Calculated properties

Compound  Symmetry  Method  O adsorption energy (RPBE) [eV]
WTaB2 (111) surface  Amm2, no. 38  RPBE  -1.017